First-principles data

Formula, Space group, Case, Theory, Remark, Result
bare (110)-oriented tantalum surface, -, "Cl atom (in BCl2; bonded to B) of the adsorbed product of the step BCl3 → BCl2* + Cl*, adsorbed at an areal density of 0.81/nm²", r2SCAN ΔSCF on r2SCAN+rVV10 geometries, "its lab check passed, but had no case like this; the product may have lower forms", "Cl 2p3/2 binding energy (referenced to the Fermi level, calibrated to one measured line) 199.06 eV"
zinc-blende GaSb, "F-43m, no. 216", "Cu on the Ga site (Cu_Ga), lowest-energy configuration for each charge state", DD-r2SCAN, not checked against measurements, "lowest eigenvalue of the elastic dipole tensor in charge state -1, with the Fermi level at the VBM (positive for lattice expansion) -7.4 eV; second-largest principal value of the elastic dipole tensor Pij at q = -1 with the Fermi level at the valence band edge (positive sign for expansion) -0.8 eV; most positive principal value of the elastic dipole tensor for charge state -1, Fermi level pinned at the VBM (positive for an expansive defect) -0.8 eV"
a-SiO2 with 2.1 OSiMe3/nm² and 2.1 OH/nm², -, "C atom (in C6H10; bonded to 2 C, and to C of the surface) of reacted 3-hexyne (turned into C7H13 (with CH3 from the slab, on Si)), adsorbed at an areal density of 0.69/nm²", r2SCAN on r2SCAN+rVV10 geometries, "one small patch, and a learned potential made the glass; the surface is metastable, as it has a lower form; other products may be lower", ground-state q_Bader(C) -0.10 e; Bader charge of C with the core hole (hole charge included) -1.16 e; Bader electron gain ΔN of the adsorbate in response to core ionization (overestimates the transferred charge) 0.66
m-ZrO2, -, "F–Cl complex (F_i–Cl_O), charge -1, spin 1/2, on the O site with 3 Zr at a mean 2.09 Å, about C1 symmetry, nucleus: Zr with 6 O at 2.12 to 2.30 Å and 1 Cl at 2.48 Å, with the most spin", DD-PBE0 on HSE06 geometries, "hardly checked against measurements for such a metal; much of the isotropic part may be the PAW potential's error; the isotropic part is numerically unsure by about 3 MHz; the orbital term is left out, and may be large; the isotropic part lacks core polarization", a_iso(⁹¹Zr) 80.5 MHz
amorphous In-Ga-Zn oxide (In:Ga:Zn = 3:1:1), -, "O atom (bonded to 3 In and 1 Zn; 3.93 Å from the defect) at interstitial H (charge -1; as a hydroxyl; nearest metals Ga at 2.5 Å, In at 2.6 Å, In at 2.7 Å, Zn at 2.8 Å and In at 2.8 Å)", r2SCAN meta-GGA, "such values missed their lab check; a learned potential made the glass; it may ionize in a larger cell; metals trap two of the electrons, and in HSE06 such forms are almost never as stable as charge +1", electric quadrupole coupling constant C_Q of the O-17 nucleus 1.57 MHz; EFG tensor asymmetry 0.79
"amorphous mixed oxide of indium, gallium and zinc in the atomic proportions 3:2:1", -, "O atom (bonded to 3 In and 1 Zn; 3.58 Å from the defect) at an O vacancy (charge 0; the missing O was bonded to 1 In, 2 Ga and 1 Zn; nearest metals Ga at 1.8 Å, In at 1.8 Å, Zn at 2.5 Å, Ga at 2.5 Å and Ga at 3.5 Å)", LAK on r2SCAN geometries, such values missed their lab check; a learned potential made the glass, electric quadrupole coupling constant C_Q of the O-17 nucleus 2.09 MHz
SiH4* dissociation to SiH3* + H* on F/Ir(211) with 14.6 F atoms/nm², -, surface cell area 1.09 nm², r2SCAN+rVV10//rev-vdW-DF2, "the same calculation in rev-vdW-DF2 missed its lab check on clean surfaces' barriers; the layer rearranges into a lower form than its reference; it may split as it lands; the layer has a lower arrangement that the search missed; counts from the reactant's rearranged layer; the top may be too high, as its layer is in a higher form than the reactant's; the barrier may be too low, as DFT didn't follow the whole path", activation energy (Ea) relative to the adsorbed reactant state 0.42 eV
Cu, "Fm-3m, no. 225", "Si_Cu–Ti_Cu defect pair, supercell of 108 sites, pair distance 2.63 Å, ideal sites 2.53 Å apart, 4 shared host neighbours", r2SCAN meta-GGA, -, V_rel(pair) − ΣV_rel(isolated defects) 0.3 Å^3; largest displacement among the host lattice atoms 0.05 angstrom; q_Bader(Si) -0.06 e; nearest Si–Cu separation 2.44 angstrom; off-center displacement of Si 0.08 angstrom; q_Bader(Ti) 1.37 e
HfSiO4, "I41/amd, no. 141", "P–F complex (P_Si–F_O), charge +1, spin 1/2, about Cs symmetry, nucleus: P with 3 O at 1.54 Å, part of the defect and with the most spin", HSE06 hybrid DFT, this charge is never the stable one; the isotropic part lacks core polarization, eigenvalue of A(³¹P) closest to zero 2267 MHz; ³¹P hyperfine parameter Ayy (principal value of intermediate magnitude) 2271 MHz; ³¹P principal hyperfine coupling constant (largest in magnitude) 2791 MHz
second intermediate in the aqueous cleavage of the Si-N bond of Si(NHSiH3)2(OH)-NHSiH3 (a cluster model of silicon nitride) by HF with HCl, -, "3 further explicit waters, etchant at 1 mol/L, its parts already together, associative path; at this point: adduct", ωB97M-V/SMD//B3LYP-D4, -, WBI of the Si–N bond to the leaving group 0.42
rhombohedral Bi2Te3, R-3m, Ru on Bi's site, r2SCAN+rVV10, -, ruthenium Bader net charge at a total defect charge of +1 0.25 e; ruthenium Bader net charge at a total defect charge of 0 0.20 e; ruthenium Bader net charge at a total defect charge of -1 0.09 e
ordered Hf0.5Zr0.5O2, "Pc, no. 7", "H–vacancy complex (H_i–V_O), O site, CN = 1 Hf + 2 Zr, ⟨d⟩ = 2.11 Å, M = 1 μB (q = -2) and 0 μB (q = -3)", HSE06 hybrid DFT, "such barriers missed their lab check, and real ones can be far lower", "height of the crossing point above the initial-state minimum in the configuration coordinate diagram, electron capture at q = -2 0.14 eV; ΔEb for e⁻ capture (Marcus), initial charge state -2 0.13 eV"